* Y-substituted wurtzite Al₀.₆₇Sc₀.₃₃N (8.33% cation-site substitution), (0001) growth plane, 0% biaxial strain, disorder represented by a single quasi-random Al₂₈Sc₁₆Y₄N₄₈ supercell: r2SCAN+rVV10 effective CN of Al 4.0, d_mean(Al), bond length 1.915 Å, effective CN of Sc 4.0, d_mean(Sc), bond length 2.087 Å, effective CN of Y 4.1, d_mean(Y), bond length 2.215 Å
* tetragonal (P42/nmc) Hf0.5Zr0.5O2 with Al on 6.25% of the cation sites and compensating vacancies on 1.56% of the O sites, clamped to the polar phase's (001) plane at -2% biaxial strain, in its own lowest orientation, one quasi-random Hf15Zr15Al2O63 cell: r2SCAN+rVV10 effective CN of Al 4.0, d_mean(Al), bond length 1.816 Å, effective CN of Hf 6.6, d_mean(Hf), bond length 2.118 Å, effective CN of Zr 6.7, d_mean(Zr), bond length 2.138 Å
* Ga-substituted wurtzite Al₀.₇₅Sc₀.₂₅N (8.33% cation-site substitution), (0001) growth plane, +3% biaxial strain, disorder represented by a single quasi-random Al₃₂Sc₁₂Ga₄N₄₈ supercell: r2SCAN+rVV10 effective CN of Al 4.0, d_mean(Al), bond length 1.924 Å, effective CN of Ga 4.0, d_mean(Ga), bond length 1.976 Å, effective CN of Sc 4.1, d_mean(Sc), bond length 2.107 Å
* Al₀.₆₇Sc₀.₃₃N, layered hexagonal, buckling suppressed by constraint, Ga dopant on 16.7% of cation sites, lattice-matched in plane to wurtzite (0001), biaxially strained by +2%, one SQS supercell (Al₂₄Sc₁₆Ga₈N₄₈): r2SCAN+rVV10 effective CN of Al 3.8, d_mean(Al), bond length 1.906 Å, effective CN of Sc 4.6, d_mean(Sc), bond length 2.078 Å, effective CN of Ga 3.8, d_mean(Ga), bond length 1.942 Å
* B-substituted wurtzite AlN (4.17% cation-site substitution), (0001) growth plane, -2% biaxial strain, disorder represented by a single quasi-random Al₄₆B₂N₄₈ supercell: r2SCAN+rVV10 effective CN of Al 4.0, d_mean(Al), bond length 1.867 Å, effective CN of B 4.0, d_mean(B), bond length 1.648 Å, effective CN of N 3.9, d_mean(N), bond length 1.850 Å
* layered hexagonal (held flat) AlN with Ti on 4.17% of the cation sites and C on 4.17% of the anion sites, stress-free, one quasi-random Al46Ti2C2N46 cell: r2SCAN+rVV10 effective CN of Al 4.7, d_mean(Al), bond length 1.950 Å, effective CN of Ti 4.8, d_mean(Ti), bond length 1.998 Å, effective CN of N 4.7, d_mean(N), bond length 1.951 Å
* rock salt Al0.67Sc0.33N with Si on 6.25% of the cation sites and compensating vacancies on 2.08% of the cation sites, stress-free, one quasi-random Al28Sc16Si3N48 cell: r2SCAN+rVV10 effective CN of Al 5.8, d_mean(Al), bond length 2.061 Å, effective CN of Sc 5.8, d_mean(Sc), bond length 2.159 Å, effective CN of Si 5.5, d_mean(Si), bond length 1.935 Å
* non-polar orthorhombic (Pbcn) HfO2 with Al on 12.5% of the cation sites, Ti on 6.25% of the cation sites and compensating vacancies on 3.12% of the O sites, stress-free, one quasi-random Hf26Al4Ti2O62 cell: r2SCAN+rVV10 effective CN of Al 5.1, d_mean(Al), bond length 1.888 Å, effective CN of Hf 5.7, d_mean(Hf), bond length 2.074 Å, effective CN of Ti 5.0, d_mean(Ti), bond length 1.920 Å
* Ca-Ti co-doped wurtzite AlN with 8.33% Ca and 8.33% Ti on the cation sites, fully relaxed Al₄₀Ca₄Ti₄N₄₈ supercell, one special quasi-random structure: r2SCAN+rVV10 effective CN of Al 3.9, d_mean(Al), bond length 1.896 Å, effective CN of Ca 4.0, d_mean(Ca), bond length 2.240 Å, effective CN of Ti 4.0, d_mean(Ti), bond length 1.937 Å
* O-substituted wurtzite AlN (anion-site fraction 6.25%) with compensating cation vacancies (cation-site fraction 2.08%), (0001) film, biaxial misfit strain 0%, Al₄₇N₄₅O₃ computational cell: r2SCAN+rVV10 effective CN of Al 4.0, d_mean(Al), bond length 1.882 Å, effective CN of N 4.0, d_mean(N), bond length 1.886 Å, effective CN of O 3.0, d_mean(O), bond length 1.818 Å
* Zn-Hf co-doped wurtzite AlN with 16.7% Zn and 16.7% Hf on the cation sites, (0001) growth plane, +2% biaxial strain, disorder represented by a single quasi-random Al₃₂Zn₈Hf₈N₄₈ supercell: r2SCAN+rVV10 effective CN of Al 3.9, d_mean(Al), bond length 1.913 Å, effective CN of Zn 3.9, d_mean(Zn), bond length 2.054 Å, effective CN of Hf 4.0, d_mean(Hf), bond length 2.061 Å
* Ca-Zr co-doped wurtzite AlN with 8.33% Ca and 8.33% Zr on the cation sites, (0001) growth plane, -1% biaxial strain, disorder represented by a single quasi-random Al₄₀Ca₄Zr₄N₄₈ supercell: r2SCAN+rVV10 effective CN of Al 3.9, d_mean(Al), bond length 1.893 Å, effective CN of Ca 4.0, d_mean(Ca), bond length 2.241 Å, effective CN of Zr 4.1, d_mean(Zr), bond length 2.062 Å
* tetragonal HfO₂:Al,V (P42/nmc, 3.12% Al and 3.12% V relative to all cations), fully relaxed Hf₃₀AlVO₆₄ supercell, one special quasi-random structure: r2SCAN+rVV10 (remark: the tetragonal cell is distorted, and is tetragonal only on average) effective CN of Al 4.3, d_mean(Al), bond length 1.856 Å, effective CN of Hf 6.5, d_mean(Hf), bond length 2.127 Å, effective CN of V 4.0, d_mean(V), bond length 1.742 Å
* antipolar orthorhombic (Pbca) HfO₂ doped with 6.25 cat.% Al, charge-compensated by oxygen vacancies on 1.56% of the O sites, on a (001) polar-phase template at +2% epitaxial strain, in its own energetically favored orientation, one Hf₃₀Al₂O₆₃ quasirandom configuration: r2SCAN+rVV10 effective CN of Al 5.0, d_mean(Al), bond length 1.931 Å, effective CN of Hf 6.7, d_mean(Hf), bond length 2.140 Å, effective CN of O 3.3, d_mean(O), bond length 2.124 Å
* Y-substituted wurtzite AlN (8.33% cation-site substitution), (0001) growth plane, -2% biaxial strain, disorder represented by a single quasi-random Al₄₄Y₄N₄₈ supercell: r2SCAN+rVV10 effective CN of Al 4.0, d_mean(Al), bond length 1.881 Å, effective CN of Y 4.0, d_mean(Y), bond length 2.169 Å, effective CN of N 3.8, d_mean(N), bond length 1.888 Å
* Zr-doped wurtzite AlN with Zr on 6.25% of cation sites and charge-compensating vacancies on 2.08% of cation sites, (0001) growth plane, +3% biaxial strain, disorder represented by a single quasi-random Al₄₄Zr₃N₄₈ supercell: r2SCAN+rVV10 effective CN of Al 4.0, d_mean(Al), bond length 1.919 Å, effective CN of Zr 4.1, d_mean(Zr), bond length 2.090 Å, effective CN of N 3.9, d_mean(N), bond length 1.925 Å
* Mg-Ti co-doped wurtzite AlN with 16.7% Mg and 16.7% Ti on the cation sites, (0001) growth plane, 0% biaxial strain, disorder represented by a single quasi-random Al₃₂Mg₈Ti₈N₄₈ supercell: r2SCAN+rVV10 effective CN of Al 3.9, d_mean(Al), bond length 1.894 Å, effective CN of Mg 3.9, d_mean(Mg), bond length 2.049 Å, effective CN of Ti 3.9, d_mean(Ti), bond length 1.919 Å
* Hf₀.₅Zr₀.₅O₂:Al (12.5 cat%) in the monoclinic P21/c phase with compensating V_O on 3.12% of sites, on a (111) polar-phase template at -2% epitaxial strain, in its own energetically favored orientation, one Hf₁₄Zr₁₄Al₄O₆₂ quasirandom configuration: r2SCAN+rVV10 (remark: the monoclinic phase is strongly distorted) effective CN of Al 4.7, d_mean(Al), bond length 1.843 Å, effective CN of Hf 6.4, d_mean(Hf), bond length 2.109 Å, effective CN of Zr 6.1, d_mean(Zr), bond length 2.112 Å
* layered hexagonal (held flat) AlN with Ga on 8.33% of the cation sites, stress-free, one quasi-random Al44Ga4N48 cell: r2SCAN+rVV10 effective CN of Al 4.6, d_mean(Al), bond length 1.945 Å, effective CN of Ga 4.6, d_mean(Ga), bond length 1.986 Å, effective CN of N 4.6, d_mean(N), bond length 1.948 Å
* polar orthorhombic (Pca21) ZrO2 with Al on 6.25% of the cation sites and compensating vacancies on 1.56% of the O sites, clamped to the polar phase's (111) plane at +1% biaxial strain, in its own lowest orientation, one quasi-random Zr30Al2O63 cell: r2SCAN+rVV10 effective CN of Al 5.0, d_mean(Al), bond length 1.904 Å, effective CN of Zr 6.5, d_mean(Zr), bond length 2.139 Å, effective CN of O 3.2, d_mean(O), bond length 2.121 Å
* perovskite LaAlO3, (001) film at 0% biaxial strain, space group C2/c: r2SCAN+rVV10 (remark: not checked against measurements; its symmetry isn't settled) effective coordination number (ECN) of aluminum 6, maximum atomic displacement of Al relative to its ideal position 0.00 Å, maximum atomic displacement of O relative to its ideal position 0.15 Å
* cubic zinc-blende Al₀.₇₅Sc₀.₂₅N with 2.08% of the cations substituted by Gd, fully relaxed Al₃₅Sc₁₂GdN₄₈ supercell, one special quasi-random structure: r2SCAN+rVV10 effective CN of Al 4.0, d_mean(Al), bond length 1.910 Å, effective CN of Sc 4.0, d_mean(Sc), bond length 2.066 Å, effective CN of Gd 4.0, d_mean(Gd), bond length 2.206 Å
* Sc-substituted wurtzite AlN (33.3% cation-site substitution), (0001) growth plane, -2% biaxial strain, disorder represented by a single quasi-random Al₃₂Sc₁₆N₄₈ supercell: r2SCAN+rVV10 effective CN of Al 4.0, d_mean(Al), bond length 1.893 Å, effective CN of Sc 4.0, d_mean(Sc), bond length 2.057 Å, effective CN of N 3.8, d_mean(N), bond length 1.931 Å
* Ca-Ti co-doped wurtzite AlN with 4.17% Ca and 4.17% Ti on the cation sites, fully relaxed Al₄₄Ca₂Ti₂N₄₈ supercell, one special quasi-random structure: r2SCAN+rVV10 effective CN of Al 4.0, d_mean(Al), bond length 1.894 Å, effective CN of Ca 4.0, d_mean(Ca), bond length 2.223 Å, effective CN of Ti 4.0, d_mean(Ti), bond length 1.922 Å